YCoGa5 (space group P4/mmm) by r2SCAN meta-GGA => principal component of the electric field gradient at the yttrium site -0.41 ×10²¹ V/m², η of the EFG at Y 0.00
YScTeSe (space group R3m) by r2SCAN meta-GGA => principal component of the electric field gradient at the tellurium site 5.74 ×10²¹ V/m², η of the EFG at Te 0.00, principal component of the electric field gradient at the selenium site -1.86 ×10²¹ V/m², η of the EFG at Se 0.00
MgAg8 (space group I4/mmm) by r2SCAN meta-GGA => principal component of the electric field gradient at the magnesium site -0.11 ×10²¹ V/m², η of the EFG at Mg 0.00, magnitude of the Mg quadrupole coupling constant 0.547 MHz, highest nuclear quadrupole resonance frequency of magnesium 0.164 MHz
Rb3AgMn2Br8 (space group P-3m1) by r²SCAN+U+rVV10 => principal component of the electric field gradient at the silver site -1.66 ×10²¹ V/m², η of the EFG at Ag 0.00, principal component of the electric field gradient at the manganese site -3.49 ×10²¹ V/m², η of the EFG at Mn 0.00, magnitude of the Mn quadrupole coupling constant 27.9 MHz, highest nuclear quadrupole resonance frequency of manganese 8.36 MHz
K2TeSe2 (space group Cmc21) by r²SCAN+rVV10 => principal component of the electric field gradient at the tellurium site -94.8 ×10²¹ V/m², η of the EFG at Te 0.21, principal component of the electric field gradient at the selenium site 45.5 ×10²¹ V/m², η of the EFG at Se 0.12
K2U2ZrS6 (space group C2/m) by r²SCAN+rVV10 => principal component of the electric field gradient at the potassium site -1.70 ×10²¹ V/m², η of the EFG at K 0.08, magnitude of the K quadrupole coupling constant 2.47 MHz, highest nuclear quadrupole resonance frequency of potassium 1.24 MHz, principal component of the electric field gradient at the zirconium site -1.03 ×10²¹ V/m², η of the EFG at Zr 0.51
rubidium zirconate (Rb2ZrO3) (space group Cmcm) by r2SCAN meta-GGA => principal component of the electric field gradient at the rubidium site -3.29 ×10²¹ V/m², η of the EFG at Rb 0.74, magnitude of the Rb quadrupole coupling constant 10.6 MHz, highest nuclear quadrupole resonance frequency of rubidium 5.78 MHz, principal component of the electric field gradient at the zirconium site 6.05 ×10²¹ V/m², η of the EFG at Zr 0.87
C20H28N2O10 (space group P-1) by r²SCAN+rVV10 => principal component of the electric field gradient at the nitrogen site -6.32 ×10²¹ V/m², η of the EFG at N 0.30, magnitude of the N quadrupole coupling constant 3.12 MHz, highest nuclear quadrupole resonance frequency of nitrogen 2.58 MHz
Ba2PdSb2 (space group C2/m) by r²SCAN+rVV10 => principal component of the electric field gradient at the palladium site -7.85 ×10²¹ V/m², η of the EFG at Pd 0.98, magnitude of the Pd quadrupole coupling constant 125 MHz, highest nuclear quadrupole resonance frequency of palladium 33.2 MHz
CaSF (space group Cmce) by r2SCAN meta-GGA => principal component of the electric field gradient at the calcium site -1.09 ×10²¹ V/m², η of the EFG at Ca 0.21, magnitude of the Ca quadrupole coupling constant 1.07 MHz, highest nuclear quadrupole resonance frequency of calcium 0.229 MHz, principal component of the electric field gradient at the sulfur site 25.9 ×10²¹ V/m², η of the EFG at S 0.02
olivine Er2ZnS4 by r2SCAN meta-GGA => principal component of the electric field gradient at the zinc site -1.48 ×10²¹ V/m², η of the EFG at Zn 0.77, magnitude of the Zn quadrupole coupling constant 4.36 MHz, highest nuclear quadrupole resonance frequency of zinc 1.20 MHz
NaYGe2O6 (space group C2/c) by r2SCAN meta-GGA => principal component of the electric field gradient at the sodium site 1.38 ×10²¹ V/m², η of the EFG at Na 0.85, magnitude of the Na quadrupole coupling constant 3.46 MHz, highest nuclear quadrupole resonance frequency of sodium 1.93 MHz, principal component of the electric field gradient at the yttrium site 1.28 ×10²¹ V/m², η of the EFG at Y 0.43
ZrVW (space group Imma) by r2SCAN meta-GGA => principal component of the electric field gradient at the zirconium site -2.07 ×10²¹ V/m², η of the EFG at Zr 0.97, magnitude of the Zr quadrupole coupling constant 8.81 MHz, highest nuclear quadrupole resonance frequency of zirconium 2.34 MHz, principal component of the electric field gradient at the vanadium site -2.31 ×10²¹ V/m², η of the EFG at V 0.10
CsInF4 (space group Pbcm) by r2SCAN meta-GGA => principal component of the electric field gradient at the cesium site 8.10 ×10²¹ V/m², η of the EFG at Cs 0.55, magnitude of the Cs quadrupole coupling constant 0.672 MHz, highest nuclear quadrupole resonance frequency of cesium 0.139 MHz, principal component of the electric field gradient at the indium site -13.5 ×10²¹ V/m², η of the EFG at In 0.06
LiUSb2S6 (space group P21/c) by r²SCAN+rVV10 => principal component of the electric field gradient at the lithium site -0.064 ×10²¹ V/m², η of the EFG at Li 0.69, magnitude of the Li quadrupole coupling constant 0.062 MHz, highest nuclear quadrupole resonance frequency of lithium 0.034 MHz, principal component of the electric field gradient at the antimony site -14.5 ×10²¹ V/m², η of the EFG at Sb 0.17
NaGdTiO4 (space group P4/nmm) by r2SCAN meta-GGA => principal component of the electric field gradient at the sodium site -0.32 ×10²¹ V/m², η of the EFG at Na 0.00, magnitude of the Na quadrupole coupling constant 0.812 MHz, highest nuclear quadrupole resonance frequency of sodium 0.406 MHz, principal component of the electric field gradient at the gadolinium site -21.7 ×10²¹ V/m², η of the EFG at Gd 0.00
RbK2OI (space group P4/mmm) by r²SCAN+rVV10 => principal component of the electric field gradient at the iodine site 3.27 ×10²¹ V/m², η of the EFG at I 0.00, magnitude of the I quadrupole coupling constant 54.4 MHz, highest nuclear quadrupole resonance frequency of iodine 16.3 MHz
La2Pt3AuSn4 (space group P-4m2) by r2SCAN meta-GGA => principal component of the electric field gradient at the lanthanum site 3.56 ×10²¹ V/m², η of the EFG at La 0.48, magnitude of the La quadrupole coupling constant 17.7 MHz, highest nuclear quadrupole resonance frequency of lanthanum 3.71 MHz
MgCo5Al4 (space group P4/mmm) by r2SCAN meta-GGA => principal component of the electric field gradient at the magnesium site 0.06 ×10²¹ V/m², η of the EFG at Mg 0.11, magnitude of the Mg quadrupole coupling constant 0.304 MHz, highest nuclear quadrupole resonance frequency of magnesium 0.091 MHz
HfNiAl4 (space group Cmcm) by r2SCAN meta-GGA => principal component of the electric field gradient at the hafnium site 14.8 ×10²¹ V/m², η of the EFG at Hf 0.73, magnitude of the Hf quadrupole coupling constant 1209 MHz, highest nuclear quadrupole resonance frequency of hafnium 244 MHz, principal component of the electric field gradient at the nickel site -2.54 ×10²¹ V/m², η of the EFG at Ni 0.88
Ca2Rh2AsP (space group Pmc21) by r2SCAN meta-GGA => principal component of the electric field gradient at the arsenic site 3.02 ×10²¹ V/m², η of the EFG at As 0.38, magnitude of the As quadrupole coupling constant 22.7 MHz, highest nuclear quadrupole resonance frequency of arsenic 11.6 MHz, principal component of the electric field gradient at the phosphorus site 5.83 ×10²¹ V/m², η of the EFG at P 0.34
CaAgCl4 (space group I41md) by r²SCAN+rVV10 => principal component of the electric field gradient at the silver site -6.55 ×10²¹ V/m², η of the EFG at Ag 0.01, principal component of the electric field gradient at the calcium site -1.50 ×10²¹ V/m², η of the EFG at Ca 0.00, magnitude of the Ca quadrupole coupling constant 1.48 MHz, highest nuclear quadrupole resonance frequency of calcium 0.317 MHz
K3Ac2BiO6 (space group C2/m) by r2SCAN meta-GGA => principal component of the electric field gradient at the bismuth site -0.52 ×10²¹ V/m², η of the EFG at Bi 0.70, magnitude of the Bi quadrupole coupling constant 5.32 MHz, highest nuclear quadrupole resonance frequency of bismuth 0.850 MHz, principal component of the electric field gradient at the actinium site 42.2 ×10²¹ V/m², η of the EFG at Ac 0.03
Hf3ZrN2 (space group C2/m) by r2SCAN meta-GGA => principal component of the electric field gradient at the zirconium site 1.08 ×10²¹ V/m², η of the EFG at Zr 0.67, magnitude of the Zr quadrupole coupling constant 4.60 MHz, highest nuclear quadrupole resonance frequency of zirconium 1.29 MHz